Computed values

ZnCaSi2O6 clinopyroxene
functional: PBE0
calculated VBM–CBM gap: 6.9 eV

ordered Mg0.75Hg0.25Te (space group I-42m)
functional: HSE06
calculated VBM–CBM gap: 2.2 eV

TaMnAl (space group Imma)
functional: r2SCAN
calculated VBM–CBM gap: 0.0 eV

palladium diphosphide (space group C2/c)
functional: HSE06
calculated VBM–CBM gap: 1.0 eV
experiment: band gap 0.65 eV

OsAsTe (space group P2_1/c)
functional: HSE06
calculated VBM–CBM gap: 1.0 eV

ordered Sc0.25Al0.75N (space group Amm2)
functional: HSE06
calculated VBM–CBM gap: 4.1 eV

NiLaCl (space group R-3m)
functional: HSE06
calculated VBM–CBM gap: 0.5 eV

PdNiSi2 (space group P2_1/m)
functional: r2SCAN
calculated VBM–CBM gap: 0.0 eV

KB6 (space group Pm-3m)
functional: r2SCAN
calculated VBM–CBM gap: 0.0 eV

PdNi8S8 (space group Fm-3m)
functional: r2SCAN
calculated VBM–CBM gap: 0.0 eV

Ti2Ca2BaO7 (space group I4/mmm)
functional: r2SCAN
calculated VBM–CBM gap: 2.2 eV

Th4Ge3Se (space group I4/mmm)
functional: r2SCAN
calculated VBM–CBM gap: 0.0 eV

AlLiRb2F6 (space group Fm-3m)
functional: HSE06
calculated VBM–CBM gap: 9.9 eV

monoammine lithium borohydride (space group Pnma)
functional: DD-r2SCANH
calculated VBM–CBM gap: 9.9 eV

TiNi4GeO8 (space group R3m)
functional: HSE06
calculated VBM–CBM gap: 3.0 eV

ordered Mg0.25Cd0.75S (space group P-43m)
functional: HSE06
calculated VBM–CBM gap: 2.7 eV

AlZnSbTe (space group R3m)
functional: HSE06
calculated VBM–CBM gap: 2.0 eV

Be2SrN2 (space group I4/mcm)
functional: HSE06
calculated VBM–CBM gap: 3.1 eV

Ca2SnO4 (space group Pbam)
functional: GW (G0W0@r2SCAN)
calculated VBM–CBM gap: 5.2 eV
experiment: band gap 5.05 eV

CaP2 (space group Pna2_1)
functional: HSE06
calculated VBM–CBM gap: 1.8 eV

SnAgF6 (space group P-1)
functional: HSE06
calculated VBM–CBM gap: 2.7 eV

Rb2GeTeO6 (space group Imma)
functional: HSE06
calculated VBM–CBM gap: 1.7 eV

hexagonal perovskite Nb4Ba5O15
functional: HSE06
calculated VBM–CBM gap: 4.1 eV
experiment: band gap 3.85 eV (layered perovskite)

Sn2Sr3O7 (space group Cmcm)
functional: HSE06
calculated VBM–CBM gap: 4.1 eV